At the ωB97M-V/C-PCM//B3LYP-D4 level, the formation of SiF3(OH) and SbH3 from SiF3(SbH2) and H2O in aqueous solution (in pure water, 1 M undissociated molecules, continuum solvation only) (remark: checked against only a few measurements) shows a Gibbs energy of reaction at 25 °C of -95.0 kJ/mol.
At the HISS level, an N vacancy near the interface of amorphous Al2O3 on amorphous Si3N4 (5.2 Å into the amorphous Si3N4 from interface 2, at a site bonded to 3 Si) (remark: one site in one model; the defect moves or rebonds away from this site; its rebonding leaves an atom further out short of a bond; not converged with the cell's size; the same calculation in HSE06 missed its lab check) shows a transition level above valence band of amorphous Si3N4 (+3/-1) of 3.08 eV.
According to r²SCAN+rVV10, a Si atom (in I2Si; bonded to 2 I, and to Ge of the surface) of reacted SiI4 (split into I2Si (on Ge) and 2 × I (on Ge)) on unpassivated germanium (100) in the p(2×2) tilted-dimer structure (adsorbed at a surface density of 0.78 × 10¹⁴ per cm²) (remark: other products may be lower) has a shortest bond length Si-I of 2.71 Å, a longest bond length Si-I of 2.74 Å, a bond length Si-Ge (to the surface) of 2.48 Å and a height above the adsorbate-free surface's top heavy atom of 2.0 Å.
At the r²SCAN molecular dynamics level, one impact of a neutral 5 eV F atom on bare silicon (100) with p(2×2) dimer buckling (at normal incidence, aiming point 0.1 Å from the highest Si atom, line of incidence 0.10 Å from surface Si and 1.82 Å from Si at a depth of 1.4 Å, substrate at 0 K) (remark: not checked against measurements; one trajectory, not a mean) shows a relaxed depth of the F that stays (below the host's highest atom, negative above it) of -0.6 Å, a number of the slab's bonds left broken (between the atoms that remain, after relaxing) of 1 and a number of new bonds in the slab (between the atoms that remain, after relaxing) of 1.